| formula | space group | theory | remark | ωLO(Γ) [1/cm] |
|---|---|---|---|---|
| pyrochlore La2Hf2O7 | Fd-3m | DFT-LDA | the highest of several | 652 |
| orthorhombic YFeO3 | No. 62 | r2SCAN+U | the highest of several in any direction; with HSE06's ε∞ | 673 |
| RbClO3 | No. 160 | DFT (r2SCAN) | the highest of several in any direction | 1009 |
| perovskite KCuF3 | No. 140 | revPBE | the highest of several in any direction | 489 |
| wakefieldite (YVO4) | - | BLYP | the highest of several in any direction | 908 |
| K3SbS4 | No. 36 | BLYP | the highest of several in any direction | 352 |
| Cs2AgBiBr6 | Fm-3m | PBE+D3 | the highest of several | 175 |
| Cs2SnI6 double perovskite | - | revPBE | the highest of several | 158 |
| cubic perovskite KTaO3 | - | RPBE | the highest of several | 733 |
| LiNiPO4 | Pnma | r2SCAN+D3 | the highest of several in any direction; with HSE06's ε∞ | 1185 |
| CuAs2O4 | P42/mbc | DFT (PBE) | the highest of several in any direction | 722 |
| WOCl4 | I4 | r2SCAN+D4 | the highest of several in any direction | 921 |